First-principles data

Task: estimate the r2SCAN+D3(BJ)-ATM result for a Se(111) slab [No. 221] (slab thickness = 6.4 Å) (remark: doubtful).
Answer: work function Φ 5.14 eV
Measurements on Se (phase not stated) find a work function of 5.9 eV (clean surface in vacuum).

Task: estimate the GGA-PBEsol result for a bismuth-for-tin substitution (site 1 of 2) in a sheet of Sn₃Se₄ (1/12 substitution).
Answer: work function Φ 5.13 eV